Calculated properties

formula & space group & case & theory & remark & result \\
\hline
CsCl-type ZrOs & - & - & DFT-PBEsol & - & formation energy -0.55 eV/atom \\
ordered Cd$_{0.5}$Zn$_{0.5}$Se & P3m1 & - & DFT-PBEsol & without LO-TO splitting & highest-frequency Γ mode without LO–TO splitting 209 cm-1 \\
Be1 Cd1 S1 Se1 & P3m1 & (0001)-plane biaxial strain: -1.5% & DFT (LDA) & - & hole effective mass (harmonic mean over directions) 0.295 m_e \\
cadmium magnesium sulfide Cd$_2$MgS$_3$ & Imm2 & - & DFT (LDA) & - & cell volume per atom 23.7 Å3/atom \\